First-principles data

Within DD-PBE0 on HSE06 geometries, the lanthanum–scandium complex (La_Zr–Sc_Zr) in monoclinic zirconia [P21/c] (charge -1, spin 1/2, about C1 symmetry, nucleus: Zr with 7 O at 2.02 to 2.37 Å, 2.09 Å from the atom with the most spin) (remark: this charge is never the stable one; the isotropic part is numerically unsure by about 3 MHz; the isotropic part lacks core polarization) is found to have a ⁹¹Zr isotropic hyperfine coupling constant of 13.2 MHz.